{"compound": "MgCd₂S₃", "space_group": "Cmc2₁, orthorhombic", "method": "TASK", "computed excess of the least direct gap over the band gap in TASK [eV]": 0.00}
{"compound": "InGeSe", "space_group": "R-3m", "method": "TASK", "computed excess of the least direct gap over the band gap in TASK [eV]": 0.00}
{"compound": "Ba₂Nb₂O₇", "space_group": "Cmcm, orthorhombic", "method": "TASK", "computed excess of the least direct gap over the band gap in TASK [eV]": 0.00}
{"compound": "BaGa₂Te₂Se₂", "space_group": "Cccm, orthorhombic", "method": "TASK", "computed excess of the least direct gap over the band gap in TASK [eV]": 0.08}